r²SCAN gives the Pd3Nb2S8 (110) surface (Pbam) (outermost layer Pd, subsurface S, S and Nb, from the bulk band edges) an ionization potential (IP) of 5.72 eV.

r²SCAN predicts that a random solid solution of LaAuSn0.75Ge0.25 (P63mc) has a ΔH_mix of 8.5 meV atom⁻¹, an Ω (regular solution model) of 0.136 eV per shared site, a density ρ of 9.51 g cm⁻³ and a V/V_Vegard − 1 of 0.1 %.